First-principles data

Formula & Symmetry & Case & Functional & Remark & Result \\
\hline
Mg3Y3Pt2Al(10-10) surface & P-62m & film thickness 6.4 Å & DFT-PBEsol & - & E_surf 1.30 J m-2 \\
LaVOSe2 & C2/m & - & hybrid DFT (HSE06) & doubtful & calculated bandgap 0.72 eV \\
InGaSe3 & P21/m & sheet, 3 layers & HSE12 & doubtful & E_vac − E_VBM 6.26 eV \\
TaRuGe(11-20) surface & P-6m2 & film thickness 10.6 Å & r2SCAN+rVV10 & - & work function 4.63 eV \\
Rb4NiO4 & C2/m & - & DFT-PBEsol & without LO-TO splitting & ω_max(Γ) 598 cm⁻¹ \\
Y6C2NTe3 & C2/m & - & SOGGA & - & calculated bandgap 0.00 eV \\
RuIrCuAl & P4mm & - & MACE-MPA-0 (machine-learned potential) & - & atomic volume 13.4 Å3/atom \\
SrMg2Rh & R3m & substitutional zinc impurity at the magnesium site (Zn_Mg) (site 1 of 2), 1 of 16 replaced & optPBE-vdW & - & near-Fermi-level density of states (DOS, window half-width ≈ 0.4 eV) 0.499 states/eV per atom \\
ZrS2 & - & substitutional vanadium impurity at the zirconium site in a sheet, dopant: V, 25% & HISS & doubtful: the run may have ended in a false, metastable or unconverged electronic or spin state & calculated widest gap in the density of states around E_F 1.352 eV; calculated energy separation between the highest filled and lowest empty states 0.000 eV; maximum local spin moment 1.645 μ_B \\
YScInN3(010) surface & Pmmn & film thickness 4.7 Å & HISS & - & calculated bandgap 2.80 eV \\
α-Ge3N4 & - & substitutional rhodium impurity at the germanium site (Rh_Ge) (site 2 of 2), 1 of 12 replaced & DFT (LDA) & doubtful: it includes the strain energy of another functional's geometry & energy of substitution 4.33 eV \\
KAl2NbO6 & C2/c & (001) surface, 11.3 Å film & HISS+SOC & - & calculated bandgap 4.61 eV \\
SnPbSeTe & I-4m2 & - & DFT-PBEsol & doubtful: two programs disagree under PBEsol & k at 589 nm 5.425 \\
SrPd2InSn(100) surface & P4/nmm & film thickness 4.7 Å & hybrid DFT (HSE06) & - & near-Fermi-level density of states (DOS, window half-width ≈ 0.2 eV) 0.501 states/eV per atom \\
ScInGa2O6 & Imm2 & - & hybrid DFT (HSE06) & - & formation energy -2.31 eV atom⁻¹ \\
NiSO4 & Cmcm & neutral sulfur self-interstitial (S_i), simulation box of 48 atoms & DFT (r2SCAN) & not the ground state & maximum atomic displacement in the host lattice 0.972 Å \\
Mg5RhCu4 & P4/mmm & neutral copper vacancy (V_Cu) (14-fold site), simulation box of 40 atoms & vdW-DF2 & - & near-Fermi-level density of states (DOS, window half-width ≈ 0.4 eV) 0.330 states/eV per atom \\
Ba3Pd2Ge4 & - & (110) film, slab thickness of about 8 Å, indexed in the ordered cell, Pd atoms nearest the surface replaced with Ni & hybrid DFT (HSE06) & - & work function 3.10 eV \\
La2Pt4Al3Sn & P-4m2 & - & hybrid DFT (HSE06) & - & near-Fermi-level density of states (DOS, window half-width ≈ 0.4 eV) 0.468 states/eV per atom \\
Ni2H(10-10) surface & P-3m1 & film thickness 10.9 Å & DFT-PBEsol & - & E_surf 2.54 J m-2 \\
NaBaAgSnS4 & I-4 & neutral barium vacancy (V_Ba), pure-element reservoirs, 32-atom supercell & hybrid DFT (HSE06) & doubtful: it includes the strain energy of another functional's geometry & defect formation enthalpy ΔH_f 7.04 eV \\
WMoRuIr & Pmmm & neutral Ir vacancy, 32-atom cell & r2SCAN+SOC & - & near-Fermi-level density of states (DOS, window half-width ≈ 0.4 eV) 0.745 states/eV per atom \\
CdHgTe2 & I-42d & (110) surface, 11.5 Å film & DFT-PBEsol & - & E_vac − E_VBM 5.03 eV \\
MgHgZnTe3(010) surface & Cm & film thickness 6.7 Å & BEEF-vdW & doubtful: it includes the strain energy of another functional's geometry & E_surf 0.27 J m-2 \\
tetrataenite (FeNi) & - & (110)-oriented surface, film thickness 5.2 Å & DFT-PBEsol & - & net magnetization 1.74 μB/atom \\
Sc4BiTe3 & Pmm2 & - & DFT (r2SCAN) & - & atomic volume 26.3 Å3/atom \\
Ti3Ir2NiIn2Al(010) surface & Amm2 & film thickness 6.3 Å & hybrid DFT (HSE06) & - & near-Fermi-level density of states (DOS, window half-width ≈ 0.2 eV) 0.750 states/eV per atom \\
CaZn2P2 & P-3m1 & - & DFT (r2SCAN) & - & calculated widest gap in the density of states around E_F 1.123 eV; calculated energy separation between the highest filled and lowest empty states 1.123 eV \\
Hf5Al11 & P4mm & neutral interstitial hydrogen atom (H_i), 32-atom supercell, Hf-rich conditions & DFT-PBEsol & - & defect formation enthalpy ΔH_f 0.02 eV \\
Y2Ni4ZnGe3 & C222 & substitutional copper impurity at the nickel site (Cu_Ni) (site 2 of 3), 1 of 12 replaced & DFT (r2SCAN) & - & near-Fermi-level density of states (DOS, window half-width ≈ 0.4 eV) 0.596 states/eV per atom \\
CoCrS2Br2 & P21/m & sheet, thickness 1 layer & HSE03 & - & net magnetization 0.50 μB/atom \\
Ag2HgGeTeSSe2 & P1 & - & DFT (r2SCAN) & doubtful: it includes the strain energy of another functional's geometry & ΔH_mix relative to Ag2HgGeS2Se2 (C2) and Ag2HgGeTe2Se2 (C2) 7.344 meV/atom \\